DFT results

With dielectric-dependent r2SCAN hybrid on r2SCAN geometries, we obtain for Ti interstitial at the perfect 60° dislocation in Si in Fd-3m, cubic (Burgers vector 1/2⟨110⟩, line along ⟨110⟩, glide plane (111), core structure: glide set, with a 5/7 ring and its core atoms paired along the line, one defect per 15.4 Å of line) (remark: the same calculation in r2SCAN missed its lab check) a defect–dislocation binding energy for q = +1, positive for attraction of 0.32 eV.